Simulation summary

formula  symmetry  method  modulus of rigidity [GPa]  E [GPa]  Poisson's ratio  ρ_calc [g/cc]  bulk modulus (K) [GPa]  elastic anisotropy index Aᵁ
intermetallic Mg₃PdPt₂  P4/mmm  DFT (r2SCAN)  60.5  156  0.29  10.2  125  0.84
K₂LiO₄P  C2/m  DFT (r2SCAN)  26.4  67.2  0.28  2.73  49.6  1.2
intermetallic Ru₂TiGa  P4/mmm  DFT (r2SCAN)  104  270  0.30  9.52  230  0.15
CaZr2Rh3  P4/mmm  DFT (r2SCAN)  43.1  115  0.33  7.84  113  0.10
intermetallic CaIn₅Ga  P4/mmm  DFT (r2SCAN)  11.8  32.3  0.38  6.29  43.2  0.25
LiNi2Si  Fm-3m  DFT (r2SCAN)  68.9  182  0.32  6.13  166  3.4
K₄Er(P₃O₉)₂Cl·3H₂O  P6₃/m  DFT (r2SCAN)  16.5  41.3  0.25  2.88  23.4  1.5
intermetallic Sr₂NiPdAl₄  Amm2  DFT (r2SCAN)  37.9  93.5  0.23  4.29  56.1  0.62
Nb₄MoS₁₀ (niobium molybdenum sulfide)  R3m  r2SCAN+rVV10  30.0  75.8  0.26  4.51  39.0  5.0
intermetallic La₈PtCu₂  C2/m  DFT (r2SCAN)  11.4  31.4  0.37  7.21  41.7  2.3
CaY2PtO6  P21/c  DFT (r2SCAN)  58.1  154  0.33  6.68  146  0.70
ZrSnSe2S2  Pmn21  r2SCAN+rVV10  18.8  47.3  0.26  4.79  25.3  4.4
Sr2CoGa6  C2/m  DFT (r2SCAN)  23.0  59.0  0.28  5.66  41.7  3.1
CdGeN2  Pna21  DFT (r2SCAN)  75.6  196  0.30  6.74  162  0.19
Zr₆InC (zirconium indium carbide)  R3̄  DFT (r2SCAN)  46.3  121  0.31  6.64  106  0.69
C9H8MnO8  P-1  r2SCAN+rVV10  16.3  42.6  0.30  2.11  32.5  2.4
intermetallic TiPt₂Au  Pmmn  DFT (r2SCAN)  74.4  201  0.35  16.9  223  0.52
BaZnO₂ (barium zinc oxide)  Pnma  DFT (r2SCAN)  32.8  86.5  0.32  5.97  78.1  0.18
BaNdInO₄ (barium neodymium indium oxide)  P2₁/c  DFT (r2SCAN)  48.3  127  0.31  6.83  110  0.41
intermetallic V₅Mn₃  P4/mmm  DFT (r2SCAN)  86.9  189  0.09  6.89  75.5  0.36
CuScF5  C2/c  DFT (r2SCAN)  37.4  98.8  0.32  3.76  88.1  3.5
RhGeTe  Pbca  DFT (r2SCAN)  77.7  191  0.23  8.45  118  0.12
LaY2Sb3  P-3m1  r2SCAN+rVV10  37.6  94.0  0.25  6.04  62.6  1.3
Cs₈HfMo₆O₂₄ (cesium hafnium molybdenum oxide)  C2/m  DFT (r2SCAN)  9.5  25.2  0.33  4.57  24.1  1.7